formula & symmetry & system & theory & remark & result \\
\hline
TiFe$_{4}$In & F$\bar{4}$3m & biaxially strained by +2.4% in the (111) plane, cell otherwise fixed & r2SCAN & doubtful & net magnetic moment μ 1.36 μ_B/atom \\
Hf3Ru4Zn & R-3m & +1% biaxial strain in the (0001) plane & PBEsol & - & electronic density of states near the Fermi level (within about 0.2 eV) 0.481 states/eV per atom; total energy per atom referenced to zero strain 3.368 meV/atom; direction-averaged in-plane stress σ$_{ip}$ (positive for tension) 3.499 GPa \\
YScTl2S4 & P2/m & - & PBEsol & without LO-TO splitting & maximum zone-center phonon frequency (no LO-TO splitting) 282 cm-1 \\
WRhCoCu & F$\bar{4}$3m & keeping the NbRhCoCu lattice & PBEsol & - & electronic density of states near the Fermi level (within about 0.2 eV) 0.861 states/eV per atom; ⟨v$_{F}$⟩ 2.013 10⁵ m/s; spin polarization around the Fermi energy 30.60 %; single-crystal elastic constant C11 169.4 GPa; single-crystal elastic constant C12 244.0 GPa; single-crystal elastic constant C44 105.5 GPa \\
BaCa$_{3}$Te$_{4}$ & Cmmm & - & MACE-MPA-0 (machine-learned potential) & - & incompressibility 35 GPa \\
Mg$_{2}$AuInS$_{4}$ & I$\bar{4}$2m & (001)-plane biaxial strain: +1% & r²SCAN+D3(BJ) & - & calculated energy gap 1.59 eV \\
Sc$_{5}$Ag$_{4}$Al & P4/mmm & - & PBEsol & - & atomic volume 19.3 Å3/atom \\
Y$_{3}$AlO$_{6}$ & R$\bar{3}$ & at 9 GPa & PBEsol & - & atomic volume 12.3 Å3/atom \\
CoPt4Fe3 & I4/mmm & - & EAM (force field) & not the ground state & Θ$_{D}$ (elastic) 273.3 K \\
Ta$_{7}$Nb & C2/m & - & MGGAC & - & electronic density of states near the Fermi level (within about 0.2 eV) 1.289 states/eV per atom \\
InZnI$_{3}$ & C2/m & - & r2SCAN & - & median energy of optical transitions 5.481 eV \\
Mg$_{6}$Zr$_{3}$Sc$_{5}$ & Amm2 & 50% unlike-species pairs, Amm2 ordering & MACE-MPA-0 (machine-learned potential) & - & relative energy vs. the Amm2 ordering with 62% heteroatomic pairs -5.574 meV/atom \\